Computed values

| Compound | System | Theory | Remark | Result |
|---|---|---|---|---|
| elementary step SiHN(CH<sub>3</sub>)<sub>2</sub>* → SiN(CH<sub>3</sub>)<sub>2</sub>* + H* on the Ni-terminated (100) surface of δ-Ni<sub>2</sub>Si (axes b < a < c) | - | optB88-vdW//rev-vdW-DF2 | the same calculation in rev-vdW-DF2 missed its lab check | barrier height from the adsorbed reactant to the transition state 0.30 eV |
| reaction dmap* → CH3N(CH3)CH2C(CH3)O* + H* on Ni/Si-terminated NiSi(010) (axes b < a < c) | dmap: 1-dimethylamino-2-propoxide | optB88-vdW//rev-vdW-DF2 | the same calculation in rev-vdW-DF2 missed its lab check; the barrier may be too low, as DFT didn't follow the whole path | barrier height from the adsorbed reactant to the transition state 1.14 eV |
| elementary step Ti(CH<sub>3</sub>CH(CH<sub>3</sub>)O)_ad → Ti_ad + CH<sub>3</sub>CH(CH<sub>3</sub>)O_ad on aluminum-terminated Al<sub>3</sub>Ti(110) | - | r2SCAN+rVV10//rev-vdW-DF2 | the same calculation in rev-vdW-DF2 missed its lab check; the program warned about an electronic state | barrier height from the adsorbed reactant to the transition state 1.07 eV |
| the reaction HI* → H* + I* on Si-terminated TaSi2(10-12) | - | r2SCAN+rVV10//rev-vdW-DF2 | the same calculation in rev-vdW-DF2 missed its lab check | barrier height from the adsorbed reactant to the transition state 0.04 eV; transition-state level on the energy profile, with the gas-phase reactant as zero -0.30 eV |
| CCHCHCCHC(a) → CCHCHC(a) + CHC(a) on oxygen-precovered rhodium (111) at 6.0 O nm⁻² | 1.01 nm² of surface per periodic cell | RPBE//rev-vdW-DF2 | - | barrier height from the adsorbed reactant to the transition state 1.99 eV; reverse E<sub>a</sub> relative to isolated adsorbed products 0.84 eV; transition-state energy relative to that on the clean surface, both referenced to the gas phase 1.53 eV |
| isomerization of cyclic C(C)CCHCHCH(ads) to CCHCHCHCC(ads) over Al/Sc-terminated Al<sub>3</sub>Sc (111) | - | RPBE//rev-vdW-DF2 | - | barrier height from the adsorbed reactant to the transition state 0.51 eV |
| the reaction HCOO* → CO2* + H* on Ir(111) | - | optB88-vdW//rev-vdW-DF2 | the same calculation in rev-vdW-DF2 missed its lab check | barrier height from the adsorbed reactant to the transition state 1.25 eV |
| reaction Ta((CH3)3CN)(N(CH3)2)2N* → Ta((CH3)3CN)(N(CH3)2)N* + N(CH3)2* on N-terminated ε-TaN(10-11) | - | rev-vdW-DF2 | this method missed its lab check | barrier height from the adsorbed reactant to the transition state 0.30 eV |
| formation of acac* and O* from CH<sub>3</sub>C(O)<sub>2</sub>CHC(CH<sub>3</sub>)O* on the (111) surface of Mo | acac: acetylacetonate | RPBE//rev-vdW-DF2 | - | barrier height from the adsorbed reactant to the transition state 0.67 eV |
| reaction Al(iPr-amd)(CH3)* → Al(iPr-amd)* + CH3* on Al/Ni-terminated NiAl(110) | iPr-amd: N,N'-diisopropylacetamidinate | rev-vdW-DF2 | this method missed its lab check | barrier height from the adsorbed reactant to the transition state 0.70 eV |
| loss of one H atom from adsorbed SiH<sub>3</sub>N(CH<sub>3</sub>)<sub>2</sub> to the surface, forming SiH<sub>2</sub>N(CH<sub>3</sub>)<sub>2</sub>* and H*, on Si-terminated MoSi<sub>2</sub>(112) in the tetragonal phase | - | rev-vdW-DF2 | this method missed its lab check; the saddle has no imaginary mode on a rigid slab | barrier height from the adsorbed reactant to the transition state 0.41 eV; transition-state level on the energy profile, with the gas-phase reactant as zero -0.87 eV |
| reaction TiI4(a) → TiI3(a) + I(a) on Al-terminated γ-TiAl(110) | - | r2SCAN+rVV10//rev-vdW-DF2 | the same calculation in rev-vdW-DF2 missed its lab check; the energy of spin polarization is rev-vdW-DF2's; an adsorbed state has a lower form, perhaps behind a barrier; DFT didn't follow the whole path; the slab's lower magnetic state isn't used | barrier height from the adsorbed reactant to the transition state 0.11 eV |
| H<sub>2</sub>O* → OH* + H* on O-precovered, Al-terminated RuAl(100) (20.5 O/nm²) | 1.07 nm² of surface per periodic cell | rev-vdW-DF2 | this method missed its lab check on clean surfaces' barriers; the surface itself rearranges; the layer has a lower arrangement that the search missed; the barrier may be too high, as the path starts above the reactants' lowest state; the layer rearranges into a higher form than its reference, and a lower one may exist; may include a further rebuilding of the surface | barrier height from the adsorbed reactant to the transition state 2.16 eV |
| surface reaction CH<sub>2</sub>C(CH)CH<sub>2</sub>_ads → CH<sub>2</sub>C(C)CH<sub>2</sub>_ads + H_ads on single-crystal Ru(0001) | - | r2SCAN+rVV10//rev-vdW-DF2 | the same calculation in rev-vdW-DF2 missed its lab check | barrier height from the adsorbed reactant to the transition state 0.26 eV |
| the reaction SiCl(CH3)2* → Si(CH3)2* + Cl* on W(110) | - | r2SCAN+rVV10//rev-vdW-DF2 | the same calculation in rev-vdW-DF2 missed its lab check | barrier height from the adsorbed reactant to the transition state 0.04 eV |
| the reaction HCN* → CN* + H* on Co(0001) | - | RPBE//rev-vdW-DF2 | - | barrier height from the adsorbed reactant to the transition state 0.95 eV; transition-state level on the energy profile, with the gas-phase reactant as zero -0.06 eV |
| the reaction CH2CHCH* → C2H2* + CH2* on Si-terminated NiSi2(111) | - | r2SCAN+rVV10//rev-vdW-DF2 | the same calculation in rev-vdW-DF2 missed its lab check | barrier height from the adsorbed reactant to the transition state 2.15 eV |
| the reaction Ir(Me-amd)(CO)2* → Ir(Me-amd)(CO)* + CO* on Al/Ir-terminated IrAl(110) | Me-amd: N,N'-dimethylacetamidinate | rev-vdW-DF2 | this method missed its lab check | barrier height from the adsorbed reactant to the transition state 0.40 eV; transition-state level on the energy profile, with the gas-phase reactant as zero -2.64 eV |
| the reaction CHCHCO* → CCHCO* + H* on Ni(111) | - | r2SCAN+rVV10//rev-vdW-DF2 | the same calculation in rev-vdW-DF2 missed its lab check | barrier height from the adsorbed reactant to the transition state 0.71 eV |
| reaction Al(CH3CH(CH2)CH3)(Me-amd)* → Al(Me-amd)* + CH3CH(CH2)CH3* on Al-terminated θ-CuAl2(001) | Me-amd: N,N'-dimethylacetamidinate | RPBE//rev-vdW-DF2 | - | barrier height from the adsorbed reactant to the transition state 0.79 eV |
| surface dissociation step SiF2I2* + * → SiFI2* + F* on Co/Si-terminated CoSi(100) | - | rev-vdW-DF2 | this method missed its lab check; only an estimate, as no saddle converged | barrier height from the adsorbed reactant to the transition state 0.61 eV; transition-state level on the energy profile, with the gas-phase reactant as zero -0.65 eV |
| N(CH<sub>3</sub>)<sub>2</sub>* → CH<sub>3</sub>NCH<sub>2</sub>* + H* on Hf/N-terminated HfN(100) | - | optB88-vdW//rev-vdW-DF2 | the same calculation in rev-vdW-DF2 missed its lab check; the program warned about an electronic state; the barrier may be too low, as DFT didn't follow the whole path | barrier height from the adsorbed reactant to the transition state 0.78 eV |